crystal; symmetry; functional; result
Ca₂PdIn₈; P4/mmm; r2SCAN meta-GGA; "Re(ε) at 633 nm -23; imaginary part of the dielectric function at 633 nm 21"
TmIrGe; Pnma; r2SCAN meta-GGA; "C44 90.7 GPa; C55 79.3 GPa; C66 78.6 GPa"
Ag₂AuGa; P4/mmm; r2SCAN meta-GGA; "first-neighbor distance r(Ag–Ag) 2.81 angstrom; d_NN(Au–Ga) 2.81 angstrom"
Sn2TeAt2; R-3m; r²SCAN+SOC; "SOC-induced valence-band spin splitting 0.00 meV; valence-band spin-splitting coefficient α 0.00 eV Å; conduction band spin-splitting energy 0.00 meV; conduction-band spin-splitting constant α 0.00 eV Å"
YMgGa₃; I4̄m2; r2SCAN meta-GGA; "volume-normalized absorption cross section of a small nanosphere in water (400–700 nm) 12 μm²/μm³; volume-normalized absorption cross section of a small nanosphere in water (700–1350 nm) 5.0 μm²/μm³"
Li₂Ba₃Si₂; Pbcm; r2SCAN meta-GGA; "hole effective mass along the c axis 0.54 mₑ; m_h* along b 1.2 mₑ; m*_h,a 2.8 mₑ"
CaMg4In2; P42/mnm; r2SCAN meta-GGA; "N_3d(E_F) of Ca in states/(eV·Ca atom) 0.38; N_5s(E_F) of In in states/(eV·In atom) 0.048; N_5p(E_F) of In in states/(eV·In atom) 0.68"
ZrTi₂W; P4/mmm; r2SCAN meta-GGA; "imaginary part of the dielectric constant due to interband transitions at 0.5 eV 66; imaginary part of the dielectric constant due to interband transitions at 0.75 eV 50; imaginary part of the dielectric constant due to interband transitions at 1 eV 34; imaginary part of the dielectric constant due to interband transitions at 1.25 eV 28; imaginary part of the dielectric constant due to interband transitions at 1.5 eV 29; imaginary part of the dielectric constant due to interband transitions at 2 eV 19"
Cs₂MoO₂F₄; Cmc2₁; r2SCAN meta-GGA; ΔE(VB1–VB2) 0.00 eV
MgPd₅Pt₆; Immm; r2SCAN meta-GGA; "average Mg Bader charge 1.65 e; average Pd Bader charge 0.05 e; average Pt Bader charge -0.31 e"
TiV₅Fe₆; Cmmm; r2SCAN meta-GGA; "Drude plasma energy ħΩ_p 4.56 eV; Fermi velocity v_F (rms) 3.73 ×10⁵ m/s; product of electrical resistivity ρ and carrier mean free path λ 9.43 ×10⁻¹⁶ Ω m²; ħω_p,min 4.51 eV; max. plasma freq. 4.65 eV; ρλ product along the best axis 9.06 ×10⁻¹⁶ Ω m²"
YAu₂ZnGa; I4̄m2; r2SCAN meta-GGA; "L* (CIELAB colour) 80; CIELAB a* 6; CIE b* 6; CIELAB chroma C* 9"